Computed values

Rb2MgZnF6 in Fm-3m, No. 225 by DFT-PBEsol -> Poisson's ratio (Hill average) 0.271, longitudinal speed of sound in a polycrystal 5.361 km/s, transverse speed of sound in a polycrystal 3.005 km/s, elastic Debye temperature 417.1 K
TaPd6Zn in P4/mmm, No. 123 by MS-B86bl -> volume 14.7 Å³ per atom
ordered W0.5Mo0.5Ru in P4/mmm, No. 123 by SOGGA -> elastic Debye temperature 427.2 K
La3SnO in Pm-3m, No. 221, (001) biaxial strain, ε∥ = +1.6%, ε⊥ = 0 by DFT-HSE06 (remark: without LO-TO splitting) -> top optical phonon 338 cm⁻¹
RbGeSbBr6 in P312, No. 149 by SevenNet-l3i5 (machine-learned potential) -> bulk modulus 10 GPa
Cd8Se3Te5 in P3m1 by DFT-PBEsol (remark: without LO-TO splitting) -> top optical phonon 190 cm⁻¹
BiIn2ScTe6 in Cm, No. 8 by r²SCAN+rVV10 (remark: doubtful: it includes the strain energy of another functional's geometry) -> energy of formation -0.58 eV per atom
In3AlAs2P2 in P3m1 by vdW-DF-cx (remark: doubtful: it includes the strain energy of another functional's geometry) -> energy of formation -0.22 eV per atom